* amorphous In-Ga-Zn oxide (In:Ga:Zn = 2:3:1), Ga atom (neighbours O at 1.80, 1.84, 1.87 and 1.90 Å; nearest metal In at 3.04 Å; 4.0 Å from the defect) at an O vacancy with one H 2.3 Å away (charge 0; as H on metal; the missing O was bonded to 2 In and 1 Ga; the metals nearest to the vacant site are Ga at 1.6 Å, In at 1.9 Å, In at 3.3 Å, In at 3.4 Å and Ga at 3.6 Å): LAK on r2SCAN geometries (remark: a learned potential made the glass; this form is never the stable one in HSE06) net s spin on the atom (in its PAW sphere) 0.002 electrons, net p spin on the atom (in its PAW sphere) 0.002 electrons, net d spin on the atom (in its PAW sphere) 0.001 electrons
* amorphous InGaZnO4 of low density (5.24 g/cm³), O atom (neighbours Ga at 1.88 Å (which has 4 O), Ga at 1.96 Å (3 O), Zn at 2.02 Å (4 O), Zn at 2.20 Å (4 O); 3.05 Å from the defect) at an O vacancy holding one H (charge 0; as H on metal; the missing O was bonded to 2 Ga and 1 Zn; nearest metals Zn at 1.6 Å, Ga at 1.9 Å, Ga at 2.7 Å, Zn at 2.8 Å and Zn at 3.6 Å): LAK on r2SCAN geometries (remark: a learned potential made the glass; this form is never the stable one in HSE06) net s spin on the atom (in its PAW sphere) 0.007 electrons, net p spin on the atom (in its PAW sphere) 0.051 electrons
* non-crystalline In-Ga oxide of metal composition In:Ga = 1:5, O atom (neighbours Ga at 1.80 Å (which has 4 O), Ga at 1.86 Å (5 O), In at 2.14 Å (4 O); 3.3 Å from the defect) at an O vacancy with one H 2.8 Å away (charge 0; as H on metal; the missing O was bonded to 1 In and 2 Ga; the metals nearest to the vacant site are Ga at 2.1 Å, In at 2.2 Å, Ga at 2.6 Å, In at 2.8 Å and Ga at 3.2 Å): LAK on r2SCAN geometries (remark: a learned potential made the glass; this form is never the stable one in HSE06) net s spin on the atom (in its PAW sphere) 0.012 electrons, net p spin on the atom (in its PAW sphere) 0.071 electrons
* non-crystalline Ga-Zn oxide of metal composition Ga:Zn = 1:5, Zn atom (neighbours O at 2.00, 2.00, 2.03 and 2.08 Å; nearest metal Zn at 2.91 Å; 3.36 Å from the defect) at an O vacancy holding one H (charge 0; as H on metal; the missing O was bonded to 2 Ga and 1 Zn; nearest metals Ga at 1.7 Å, Zn at 2.0 Å, Ga at 2.9 Å, Zn at 3.0 Å and Zn at 3.3 Å): r²SCAN (remark: a learned potential made the glass; it may ionize in a larger cell; this form is never the stable one in HSE06) net s spin on the atom (in its PAW sphere) 0.010 electrons, net p spin on the atom (in its PAW sphere) 0.008 electrons, net d spin on the atom (in its PAW sphere) 0.011 electrons
* amorphous 1:4:1 indium-gallium-zinc oxide, In atom (neighbours O at 2.02, 2.11, 2.13, 2.15 and 2.29 Å; nearest metal Ga at 2.91 Å; 5.43 Å from the defect) at an O vacancy holding one H (charge 0; as H on metal; the missing O was bonded to 1 In and 2 Ga; nearest metals Ga at 1.7 Å, Ga at 1.9 Å, In at 2.4 Å, Ga at 3.4 Å and Zn at 3.5 Å): HSE06 on r2SCAN geometries (remark: a learned potential made the glass; it may ionize in a larger cell; this form is never the stable one in HSE06) net s spin on the atom (in its PAW sphere) 0.006 electrons, net p spin on the atom (in its PAW sphere) 0.002 electrons, net d spin on the atom (in its PAW sphere) 0.001 electrons
* amorphous In-Ga-Zn oxide (In:Ga:Zn = 1:2:1), H atom (no metal; nearest O at 2.42 and 2.93 Å; H at 0.748 Å) at an O vacancy with two H 2.4 and 2.7 Å away (charge +1; as H2; the missing O was bonded to 1 In, 1 Ga and 1 Zn; the metals nearest to the vacant site are Ga at 2.0 Å, Zn at 2.0 Å, In at 2.9 Å, Ga at 3.1 Å and Ga at 3.2 Å): r²SCAN (remark: a learned potential made the glass; this form is never the stable one in HSE06) net s spin on the atom (in its PAW sphere) 0.001 electrons
* amorphous 1:3:2 indium-gallium-zinc oxide, Ga atom (neighbours O at 1.82, 1.83, 1.85 and 1.89 Å; nearest metal In at 3.01 Å; 4.78 Å from the defect) at an O vacancy holding one H (charge 0; as H on metal; the missing O was bonded to 1 In and 2 Ga; nearest metals Ga at 1.8 Å, Ga at 2.0 Å, In at 2.4 Å, Zn at 3.3 Å and In at 3.6 Å): HSE06 on r2SCAN geometries (remark: a learned potential made the glass; this form is never the stable one in HSE06) net s spin on the atom (in its PAW sphere) 0.002 electrons, net p spin on the atom (in its PAW sphere) 0.000 electrons, net d spin on the atom (in its PAW sphere) 0.002 electrons
* amorphous 10:1:1 indium-gallium-zinc oxide, In atom (neighbours O at 2.10, 2.17, 2.24 and 2.35 Å; nearest metal In at 3.16 Å; 2.08 Å from the defect) with the most spin in its sphere at an O vacancy holding one H (charge 0; as H on metal; the missing O was bonded to 2 In and 1 Ga; nearest metals In at 2.1 Å, Ga at 2.2 Å, In at 2.4 Å, Zn at 3.8 Å and In at 3.9 Å): r²SCAN (remark: a learned potential made the glass; it may ionize in a larger cell; this form is never the stable one in HSE06) net s spin on the atom (in its PAW sphere) 0.159 electrons, net p spin on the atom (in its PAW sphere) 0.077 electrons, net d spin on the atom (in its PAW sphere) 0.000 electrons
* non-crystalline In-Ga oxide of metal composition In:Ga = 1:2, In atom (neighbours O at 2.14, 2.14, 2.15, 2.21 and 2.29 Å; nearest metal Ga at 3.20 Å; 3.0 Å from the defect) at an O vacancy holding one H (charge 0; as H on metal; the missing O was bonded to 1 In and 2 Ga; nearest metals Ga at 1.7 Å, In at 2.1 Å, Ga at 2.4 Å, In at 3.0 Å and Ga at 3.6 Å): r²SCAN (remark: a learned potential made the glass; it may ionize in a larger cell; this form is never the stable one in HSE06) net s spin on the atom (in its PAW sphere) 0.023 electrons, net p spin on the atom (in its PAW sphere) 0.012 electrons, net d spin on the atom (in its PAW sphere) 0.005 electrons
* non-crystalline In-Ga oxide of metal composition In:Ga = 1:1, O atom (neighbours Ga at 1.82 Å (which has 4 O), Ga at 1.87 Å (4 O), In at 2.14 Å (5 O); 2.8 Å from the defect) at an O vacancy (charge +1; the missing O was bonded to 1 In and 2 Ga; nearest metals Ga at 1.6 Å, In at 2.1 Å, Ga at 2.8 Å, In at 3.4 Å and Ga at 3.5 Å): r²SCAN (remark: a learned potential made the glass) net s spin on the atom (in its PAW sphere) 0.005 electrons, net p spin on the atom (in its PAW sphere) 0.034 electrons
* non-crystalline In-Zn oxide of metal composition In:Zn = 1:5, In atom (neighbours O at 2.11, 2.12 and 2.18 Å; nearest metal Zn at 2.85 Å; 1.72 Å from the defect) with the most spin in its sphere at an O vacancy with one H 2.7 Å away (charge 0; as H on metal; the missing O was bonded to 1 In and 2 Zn; the metals nearest to the vacant site are In at 1.7 Å, Zn at 2.2 Å, Zn at 2.5 Å, Zn at 2.6 Å and Zn at 3.1 Å): LAK on r2SCAN geometries (remark: a learned potential made the glass; this form is never the stable one in HSE06) net s spin on the atom (in its PAW sphere) 0.146 electrons, net p spin on the atom (in its PAW sphere) 0.108 electrons, net d spin on the atom (in its PAW sphere) -0.006 electrons
* non-crystalline In-Ga oxide of metal composition In:Ga = 3:1, In atom (neighbours O at 2.09, 2.11, 2.17 and 2.21 Å; H at 1.86 Å; nearest metal Ga at 3.40 Å; 1.86 Å from the defect) at an O vacancy with one H 2.6 Å away (charge 0; as H on metal; the missing O was bonded to 2 In and 1 Ga; the metals nearest to the vacant site are Ga at 1.9 Å, In at 2.3 Å, In at 2.3 Å, Ga at 3.0 Å and In at 3.4 Å): LAK on r2SCAN geometries (remark: a learned potential made the glass; this form is never the stable one in HSE06) net s spin on the atom (in its PAW sphere) -0.006 electrons, net p spin on the atom (in its PAW sphere) -0.001 electrons, net d spin on the atom (in its PAW sphere) 0.006 electrons
* non-crystalline In-Zn oxide of metal composition In:Zn = 1:3, Zn atom (neighbours O at 1.93, 1.94 and 2.00 Å; H at 1.61 Å; nearest metal Zn at 2.51 Å; 1.61 Å from the defect) at an O vacancy holding one H (charge 0; as H on metal; the missing O was bonded to 1 In and 3 Zn; nearest metals Zn at 1.6 Å, In at 2.1 Å, Zn at 2.1 Å, Zn at 2.1 Å and Zn at 3.1 Å): r²SCAN (remark: a learned potential made the glass; it may ionize in a larger cell; this form is never the stable one in HSE06) net s spin on the atom (in its PAW sphere) 0.004 electrons, net p spin on the atom (in its PAW sphere) 0.007 electrons, net d spin on the atom (in its PAW sphere) 0.011 electrons
* amorphous 4:2:3 indium-gallium-zinc oxide, In atom (neighbours O at 2.09, 2.10 and 2.13 Å; nearest metal Ga at 3.29 Å; 1.86 Å from the defect) with the most spin in its sphere at an O vacancy holding one H (charge 0; as H on metal; the missing O was bonded to 3 In and 1 Zn; nearest metals In at 1.9 Å, In at 2.4 Å, Zn at 2.5 Å, In at 2.6 Å and Zn at 3.6 Å): LAK on r2SCAN geometries (remark: a learned potential made the glass; it may ionize in a larger cell; this form is never the stable one in HSE06) net s spin on the atom (in its PAW sphere) 0.218 electrons, net p spin on the atom (in its PAW sphere) 0.100 electrons, net d spin on the atom (in its PAW sphere) -0.011 electrons
* amorphous 2:1:3 indium-gallium-zinc oxide, O atom (neighbours Zn at 1.85 Å (which has 3 O), Zn at 1.92 Å (4 O), In at 2.09 Å (5 O); 2.56 Å from the defect) at an O vacancy with one H 3.0 Å away (charge 0; as H on metal; the missing O was bonded to 2 In and 2 Zn; the metals nearest to the vacant site are In at 1.8 Å, Zn at 2.1 Å, Zn at 2.1 Å, Zn at 2.5 Å and Zn at 3.4 Å): HSE06 on r2SCAN geometries (remark: a learned potential made the glass; the structure isn't a minimum in HSE06; this form is never the stable one in HSE06) net s spin on the atom (in its PAW sphere) 0.005 electrons, net p spin on the atom (in its PAW sphere) 0.038 electrons
* amorphous Ga-Zn oxide (Ga:Zn = 2:1), Ga atom (neighbours O at 1.89, 1.90, 1.92 and 2.31 Å; nearest metal Ga at 2.70 Å; 2.25 Å from the defect) with the most spin in its sphere at an O vacancy holding one H (charge 0; as H on metal; the missing O was bonded to 2 Ga and 1 Zn; nearest metals Zn at 1.7 Å, Ga at 1.8 Å, Ga at 2.2 Å, Zn at 3.8 Å and Zn at 3.8 Å): LAK on r2SCAN geometries (remark: a learned potential made the glass; the structure isn't a minimum in HSE06; it may ionize in a larger cell; this form is never the stable one in HSE06) net s spin on the atom (in its PAW sphere) 0.169 electrons, net p spin on the atom (in its PAW sphere) 0.108 electrons, net d spin on the atom (in its PAW sphere) -0.001 electrons